Calculations on Hf3VN4 [Imm2] with LDA yield a density of states within about 0.2 eV of the Fermi energy of 0.407 states/eV per atom. Calculations on ordered Ga1.5Al0.5O3 [Cm] (ε_biax = -1% in the (001) plane) with PBEsol yield a harmonic average of the effective mass of holes over crystal directions of 2.886 m₀, an E_strained − E_unstrained of 2.309 meV atom⁻¹ and an average in-plane normal stress (+ tensile, − compressive) of -3.253 GPa. Calculations on NbV3O8 [C2/m] with PBEsol yield a calculated band gap Eg of 0.00 eV. Calculations on ZrSnS3Se [P3m1] (ε_biax = -0.75% in the (0001) plane) with rev-vdW-DF2 yield a CBM effective mass of 0.52 m₀.